First-principles data

Task: estimate the mBEEF result for arsenic replacing phosphorus in Ti4CP2N in P-3m1, No. 164 (1 of 8 replaced).
Answer: DOS near EF (about ±0.4 eV) 0.409 states/eV per atom

Task: estimate the r²SCAN+D3(BJ) result for neutral boron at an interstitial site in Ag7Al in P-1, No. 2 (supercell size: 24 atoms).
Answer: DOS near EF (about ±0.4 eV) 0.243 states/eV per atom

Task: estimate the DFT (r2SCAN) result for lead replacing aluminum in A15 Nb3Al in Pm-3n, No. 223 (1 of 8 replaced).
Answer: DOS near EF (about ±0.4 eV) 1.158 states/eV per atom

Q: What does hybrid DFT (HSE06) give for S substituting for B (6-fold site) in Ru2B3 in P63/mmc (1 in 24)?
A: The DOS near EF (about ±0.4 eV) is 0.155 states/eV per atom.